Within DFT (LDA), cesium fluoride (CsF2) (#139) is found to have a volume of 19.0 Å³ per atom. Within PET-OMAD-S (machine-learned potential), the Ta-Ti-Nb-Al compound TaTi2NbAl4 (#139) is found to have a shear modulus (Hill average) of 60.31 GPa, a Young's modulus (Hill average) of 156.1 GPa, a highest zone-centre vibration of the computed cell of 330.2 cm⁻¹, an energy of mixing from TiNbAl2 and TaTiAl2 in the P4/mmm structure of 0.262 meV/atom and a Poisson's ratio (Hill average) of 0.294. the Ba-Au-Tl-In compound Ba2Au6Tl3In3 (#6) was studied in r2SCAN+D3(BJ)-ATM, where its formation energy equals -0.48 eV per atom. Within DFT-r2SCAN, magnesium carbodiimide (#122) is found to have a mean electron effective mass of 0.71 electron masses. Pt substituting for Ru in TaRuRhNi (Pmmm) (1 in 8) was studied in optB88-vdW (remark: doubtful: it includes the strain energy of another functional's geometry), where its substitution energy equals -0.88 eV. A neutral Y-on-Ga antisite in CaYPd4Ga2 (P-6m2) (32-atom cell, from the pure elements) was studied in DFT-PBEsol, where its formation energy equals 0.70 eV. Within DFT (LDA), Pt substituting for Ag in CaAgBi (Cmc21) (1 in 8) (remark: doubtful: it includes the strain energy of another functional's geometry) is found to have a substitution energy of -0.40 eV. Neutral V_B (9-fold site) in manganese boride (Mn5B3) (#69) (32-atom supercell, Mn-rich conditions) was studied in DFT-r2SCAN, where its formation energy equals 1.49 eV. Within v2-sregTM, the Mo-Al compound MoAl (#227) is found to have a density of states within about 0.2 eV of the Fermi level of 0.270 states/eV per atom. Pd_Pt in Sr-Pt-Ga-Al compound SrPt2GaAl (#119) (1 out of 10) was studied in DFT-PBEsol, where its density of states within about 0.4 eV of the Fermi level equals 0.462 states/eV per atom. Cs_Rb in alpha-rubidium azide (#140) (1 out of 8) was studied in DFT-r2SCAN, where its substitution energy equals 0.02 eV. Pb_Sc (site 4 of 4) in yttrium scandium aluminum nitride (YSc4AlN6) (#6) (1 out of 16) was studied in DFT-PBEsol (remark: doubtful: it relaxed to a cell whose proportions differ from the given one's by over 8%), where its substitution energy equals 6.92 eV.